Computed values

When a (100) slab of RuB (Immm) (slab thickness = 4.3 Å) is calculated with DFT (r2SCAN), the average nearest-neighbor distance ⟨d_NN⟩ is 1.987 angstrom, the separation of the film's two opposite outermost atomic planes is 2.698 angstrom and the minimum nearest-neighbour distance is 1.834 angstrom.

When a (101) slab of NaPoSe₂ (I4₁/amd) (slab thickness = 5.3 Å) is calculated with DFT (r2SCAN), the average nearest-neighbor distance ⟨d_NN⟩ is 2.772 angstrom, the separation of the film's two opposite outermost atomic planes is 3.893 angstrom and the minimum nearest-neighbour distance is 2.646 angstrom.

When a (11-20) slab of RbAu₃Si (R3m) (slab thickness = 13.6 Å) is calculated with DFT (PBEsol), the average nearest-neighbor distance ⟨d_NN⟩ is 2.580 angstrom, the separation of the film's two opposite outermost atomic planes is 13.76 angstrom and the minimum nearest-neighbour distance is 2.334 angstrom.

We ran DFT (r2SCAN) on the (10-10) surface of hexagonal Na3P (P63/mmc) (4.3 Å film) and found that its average nearest-neighbor distance ⟨d_NN⟩ is 2.641 angstrom, its separation of the film's two opposite outermost atomic planes is 2.824 angstrom and its minimum nearest-neighbour distance is 2.569 angstrom.

We ran DFT (r2SCAN) on a (001) slab of CuTeSe (P2₁3) (slab thickness = 12.6 Å) and found that its average nearest-neighbor distance ⟨d_NN⟩ is 2.545 angstrom, its separation of the film's two opposite outermost atomic planes is 11.22 angstrom and its minimum nearest-neighbour distance is 2.500 angstrom.

When a (100) slab of MnCoZn₂ (I4/mmm) (slab thickness = 7.3 Å) is calculated with DFT (r2SCAN), the average nearest-neighbor distance ⟨d_NN⟩ is 2.548 angstrom, the separation of the film's two opposite outermost atomic planes is 5.595 angstrom and the minimum nearest-neighbour distance is 2.537 angstrom.

When NaLiBa₂Nb₄O₁₂ (I4/mmm) is calculated with DFT (r2SCAN) (remark: doubtful: two programs disagree under PBEsol), the average nearest-neighbor distance ⟨d_NN⟩ is 2.161 angstrom.

When the (11-20) surface of KCd2Zn2As3 (R-3m) (4.2 Å film) is calculated with hybrid DFT (HSE06), the average nearest-neighbor distance ⟨d_NN⟩ is 2.580 angstrom, the separation of the film's two opposite outermost atomic planes is 3.035 angstrom and the minimum nearest-neighbour distance is 2.354 angstrom.

We ran DFT (PBEsol) on a (110) slab of SnMoO₄ (I4₁md) (slab thickness = 4.7 Å) (remark: not the ground state) and found that its average nearest-neighbor distance ⟨d_NN⟩ is 1.850 angstrom, its separation of the film's two opposite outermost atomic planes is 4.749 angstrom and its minimum nearest-neighbour distance is 1.747 angstrom.

When a (010) film of Ta2NbP (about 14 Å thick (on the ordered crystal's own axes), with Zr for the outermost Nb) is calculated with DFT (PBEsol), the average nearest-neighbor distance ⟨d_NN⟩ is 2.534 angstrom, the thickness d from the bottommost to the topmost atom is 13.39 angstrom and the distance from a substituted site to the nearest host atom in the film is 2.571 angstrom.

We ran hybrid DFT (HSE06) on the (001) surface of GaP (P42/mnm) (3.8 Å film) and found that its average nearest-neighbor distance ⟨d_NN⟩ is 2.255 angstrom, its separation of the film's two opposite outermost atomic planes is 2.324 angstrom and its minimum nearest-neighbour distance is 2.255 angstrom.

We ran DFT (r2SCAN) on the (110) surface of Mg2ZrTi (P4mm) (10.5 Å film) and found that its average nearest-neighbor distance ⟨d_NN⟩ is 2.930 angstrom, its separation of the film's two opposite outermost atomic planes is 8.655 angstrom and its minimum nearest-neighbour distance is 2.793 angstrom.

When a (10-10) slab of IrNi (R-3m) (slab thickness = 4.6 Å) is calculated with DFT (r2SCAN), the average nearest-neighbor distance ⟨d_NN⟩ is 2.443 angstrom, the separation of the film's two opposite outermost atomic planes is 3.567 angstrom and the minimum nearest-neighbour distance is 2.372 angstrom.

We ran hybrid DFT (HSE06) on a (001) slab of YAgSSe (P2₁) (slab thickness = 13.0 Å) and found that its average nearest-neighbor distance ⟨d_NN⟩ is 2.557 angstrom, its separation of the film's two opposite outermost atomic planes is 13.01 angstrom and its minimum nearest-neighbour distance is 2.444 angstrom.

When a (110) slab of ordered MgIn₀.₈Al₀.₂ (P4/mmm) (slab thickness = 8.9 Å) is calculated with DFT (r2SCAN), the average nearest-neighbor distance ⟨d_NN⟩ is 3.028 angstrom, the separation of the film's two opposite outermost atomic planes is 7.304 angstrom and the minimum nearest-neighbour distance is 2.815 angstrom.

We ran DFT (r2SCAN) on the (110) surface of HfZr3Au2 (P4mm) (9.2 Å film) and found that its average nearest-neighbor distance ⟨d_NN⟩ is 2.869 angstrom, its separation of the film's two opposite outermost atomic planes is 7.100 angstrom and its minimum nearest-neighbour distance is 2.781 angstrom.

We ran DFT (r2SCAN) on a (101) slab of Hf₅Te₄ (I4/m) (slab thickness = 10.5 Å) and found that its average nearest-neighbor distance ⟨d_NN⟩ is 2.862 angstrom, its separation of the film's two opposite outermost atomic planes is 9.421 angstrom and its minimum nearest-neighbour distance is 2.805 angstrom.

When the (010) surface of Sc5As4Se (Immm) (10.8 Å film) is calculated with DFT (r2SCAN), the average nearest-neighbor distance ⟨d_NN⟩ is 2.671 angstrom, the separation of the film's two opposite outermost atomic planes is 8.483 angstrom and the minimum nearest-neighbour distance is 2.605 angstrom.

When a (110) slab of Y₅Ag (P4/mmm) (slab thickness = 10.0 Å) is calculated with DFT (r2SCAN), the average nearest-neighbor distance ⟨d_NN⟩ is 3.220 angstrom, the separation of the film's two opposite outermost atomic planes is 7.337 angstrom and the minimum nearest-neighbour distance is 3.004 angstrom.

When the (10-10) surface of LaPt4Zn2Al (R-3m) (3.7 Å film) is calculated with DFT (r2SCAN), the average nearest-neighbor distance ⟨d_NN⟩ is 2.547 angstrom, the separation of the film's two opposite outermost atomic planes is 2.919 angstrom and the minimum nearest-neighbour distance is 2.473 angstrom.

When a (11-20) slab of SrCaRhGa (R3m) (slab thickness = 4.3 Å) is calculated with DFT (r2SCAN), the average nearest-neighbor distance ⟨d_NN⟩ is 2.625 angstrom, the separation of the film's two opposite outermost atomic planes is 3.025 angstrom and the minimum nearest-neighbour distance is 2.388 angstrom.

We ran DFT (PBEsol) on a (110) slab of Co₂AlSi (Fm-3m) (slab thickness = 5.9 Å) and found that its average nearest-neighbor distance ⟨d_NN⟩ is 2.362 angstrom, its separation of the film's two opposite outermost atomic planes is 4.450 angstrom and its minimum nearest-neighbour distance is 2.312 angstrom.

When a (110) slab of CaZn₂Al₂ (P4/nmm) (slab thickness = 4.1 Å) is calculated with DFT (r2SCAN), the average nearest-neighbor distance ⟨d_NN⟩ is 2.634 angstrom, the separation of the film's two opposite outermost atomic planes is 2.616 angstrom and the minimum nearest-neighbour distance is 2.519 angstrom.

When a (10-10) slab of Ca₂LaGa₆ (P6/mmm) (slab thickness = 19.1 Å) is calculated with DFT (PBEsol), the average nearest-neighbor distance ⟨d_NN⟩ is 2.728 angstrom, the separation of the film's two opposite outermost atomic planes is 17.18 angstrom and the minimum nearest-neighbour distance is 2.445 angstrom.

We ran DFT (r2SCAN) on the (111) surface of Ni2As (Fm-3m) (6.2 Å film) and found that its average nearest-neighbor distance ⟨d_NN⟩ is 2.307 angstrom, its separation of the film's two opposite outermost atomic planes is 3.759 angstrom and its minimum nearest-neighbour distance is 2.287 angstrom.

When a (100) slab of Sr₂IrO₃ (Immm) (slab thickness = 3.6 Å) is calculated with DFT (r2SCAN), the average nearest-neighbor distance ⟨d_NN⟩ is 2.100 angstrom, the separation of the film's two opposite outermost atomic planes is 2.157 angstrom and the minimum nearest-neighbour distance is 1.914 angstrom.

We ran hybrid DFT (HSE06) on a (11-20) slab of ordered Hg₀.₆Zn₀.₄Te (R3m) (slab thickness = 9.0 Å) and found that its average nearest-neighbor distance ⟨d_NN⟩ is 2.686 angstrom, its separation of the film's two opposite outermost atomic planes is 7.543 angstrom and its minimum nearest-neighbour distance is 2.612 angstrom.

We ran r²SCAN+rVV10 on an atomically thin sheet of MoSeTe (Imm2) (layer number N = 1) and found that its average nearest-neighbor distance ⟨d_NN⟩ is 2.590 angstrom, its thickness d from the bottommost to the topmost atom is 3.635 angstrom, its a-axis length is 3.421 angstrom and its b lattice parameter is 5.913 angstrom.

We ran DFT (PBEsol) on a (110) film of Mn2FeGa (about 8 Å thick, with Sn for the outermost Ga) (remark: doubtful) and found that its average nearest-neighbor distance ⟨d_NN⟩ is 2.396 angstrom, its thickness d from the bottommost to the topmost atom is 7.022 angstrom and its distance from a substituted site to the nearest host atom in the film is 2.556 angstrom.

We ran DFT (r2SCAN) on a (100) slab of Hg₃STe₂ (Imm2) (slab thickness = 6.7 Å) and found that its average nearest-neighbor distance ⟨d_NN⟩ is 2.621 angstrom, its separation of the film's two opposite outermost atomic planes is 5.018 angstrom and its minimum nearest-neighbour distance is 2.488 angstrom.

When a (100) slab of BaAg₂Sn₂ (I4/mmm) (slab thickness = 7.2 Å) is calculated with DFT (r2SCAN), the average nearest-neighbor distance ⟨d_NN⟩ is 2.934 angstrom, the separation of the film's two opposite outermost atomic planes is 5.186 angstrom and the minimum nearest-neighbour distance is 2.752 angstrom.

When a (010) slab of TaPt₅ (Cmmm) (slab thickness = 5.9 Å) is calculated with DFT (r2SCAN), the average nearest-neighbor distance ⟨d_NN⟩ is 2.704 angstrom, the separation of the film's two opposite outermost atomic planes is 3.718 angstrom and the minimum nearest-neighbour distance is 2.702 angstrom.